Simulation summary

1. amorphous In-Zn oxide (In:Zn = 5:1), O atom (bonded to 1 In and 3 Zn; 3.23 Å from the defect) at an O vacancy (charge 0; the missing O was bonded to 1 In and 2 Zn; nearest metals Zn at 1.6 Å, Zn at 1.6 Å, In at 1.8 Å, In at 3.1 Å and In at 3.6 Å): LAK on r2SCAN geometries (remark: such values missed their lab check; a learned potential made the glass) quadrupole coupling C_Q of ¹⁷O 2.89 MHz
2. adsorbed SiI₄ on a bare monoclinic HfO₂ (1̄11) surface, non-dissociative adsorption, θ = 0.76 nm⁻²: r2SCAN+rVV10 (remark: at best metastable, as a reacted form is lower in r2SCAN+rVV10) shortest bond from adsorbate I to surface Hf 3.34 Å, largest change in I-Si bond length on adsorption 0.025 Å